Computed values

In1 Ni2 Tb2 (Cmmm) by r²SCAN → interband ε2 (3 eV) 12, interband ε2 (5 eV) 7.0
I6 Li2 Pd1 (P-31m) by r2SCAN + SOC → valence spin splitting 0.00 meV, valence spin splitting coefficient α 0.00 eV Å, conduction spin splitting 0.00 meV, conduction spin splitting coefficient α 0.00 eV Å
Ni3Ga7 (Im-3m) by r²SCAN → field gradient Vzz (Ni) -2.43 ×10²¹ V/m², field gradient's asymmetry (Ni) 0.00, quadrupole coupling size (Ni) 9.53 MHz, highest NQR line (Ni) 4.76 MHz
Ca6 Eu1 O17 P4 (R-3m) by r²SCAN → site moments (Eu) 6.88 μB
Cu1 Mg1 O12 P4 (C2/c) by r2SCAN+U → calculated least direct gap 2.46 eV
SrPd2Zn3 (P6/mmm) by r²SCAN → interband ε2 (0.5 eV) 54, interband ε2 (0.75 eV) 31, interband ε2 (1 eV) 20, interband ε2 (1.25 eV) 17, interband ε2 (1.5 eV) 15, interband ε2 (2 eV) 8.8
Fe1 Hf1 In5 (P4/mmm) by r²SCAN → states at the Fermi level per eV per atom of its element (Hf 5d) 0.65, states at the Fermi level per eV per atom of its element (Fe 3d) 0.86, states at the Fermi level per eV per atom of its element (In 5s) 0.048, states at the Fermi level per eV per atom of its element (In 5p) 0.19
Cl6 Na1 Te1 Tl1 (P-31c) by r2SCAN shifted to the HSE06 gap + SOC → refractive index at long wavelengths 2.06, electronic permittivity 4.23, refractive index at 589 nm 2.21, birefringence at long wavelengths 0.019, birefringence at 589 nm 0.026, onset of direct absorption at 1 per μm 2.68 eV